First-principles data

Compound, Space group, Method, Bulk modulus B [GPa], measured
wurtzite indium(III) antimonide, -, r2SCAN+SOC, 45, "InSb (phase not stated): bulk modulus = 47.9 GPa (77.6 K, from single-crystal elastic constants)"
Ru2FePb, Fm-3m, GGA-PBE, 184, -
Cd3SeTe2, I-4m2, LDA, 50, -
In3GaNSb3, Pmm2, PET-OMAD-S (machine-learned potential), 56, -
Sc3YN, Pm-3m, LDA, 91, -
La2MnAlO6, P4/mmm, MACE-MPA-0 (machine-learned potential), 174, -
ordered W0.5Mo0.5, Cmmm, PET-OMat-S (machine-learned potential), 271, -
ordered Sn0.2Si0.8C, R3m, SevenNet-l3i5+D3(BJ) (machine-learned potential), 217, -
ordered Ga0.75In0.25Sb, P3m1, PET-MAD-S 1.6+D3(BJ) (machine-learned potential), 48, -
InCrO3, Pna21, MACE-MPA-0 (machine-learned potential), 177, -
LiPt, Pm-3m, GGA-PBE, 110, -
hexagonal Na3Sb, P63/mmc, LDA, 23, -
In3N2Sb, I-4m2, MACE-MPA-0 (machine-learned potential), 67, -
PbAl2SnO6, Fm-3m, PET-OMat-S (machine-learned potential), 150, -
ordered In0.5Al0.5P, P-4m2, GGA-PBE, 71, -
ordered Mg0.75Hg0.25, Pm-3m, PET-OMat-S (machine-learned potential), 42, -